First-principles data

## Sr2GaUO6 (P21/c)
r2SCAN+U results
largest spin moment within a sphere: 0.88 μB
mean spin splitting in the top 1 eV of filled states: 0.000 eV
mean spin splitting in the bottom 1 eV of empty states: 0.006 eV
best other order less best altermagnet: 0.0 meV per magnetic atom